Task: estimate the vdW-DF3-opt2 result for HfRhPtIn (space group I4̄m2).
Answer: DOS near E_F (about ±0.2 eV) 0.370 states/eV per atom and mean Fermi speed 2.608 10⁵ m/s

Task: estimate the PBEsol result for CsCl-type cobalt monosilicide (space group Pm3̄m) (biaxially strained by -2.25% in the (001) plane).
Answer: V/N 10.4 A^3/atom

Q: What does PBEsol give for Al6N5P (space group P31m) (-2.4% biaxial strain in the (0001) plane)?
A: The E_strained − E_unstrained is 17.06 meV atom⁻¹ and the average of the two in-plane principal stresses (tension taken as positive) is -9.989 GPa.

Task: estimate the r2SCAN+rVV10+SOC result for CsRbCu₄V₂S₈ (space group Pm).
Answer: formation energy per atom -1.05 eV/atom